Simulation summary

formula	symmetry	theory	remark	excess enthalpy over a mechanical mixture of Cc AgHgAsS$_{3}$ and Cc AgCdAsS$_{3}$ [meV per atom]
HgCdAg$_{2}$As$_{2}$S$_{6}$	P1, #1	WC	doubtful: it includes the strain energy of another functional's geometry	-0.188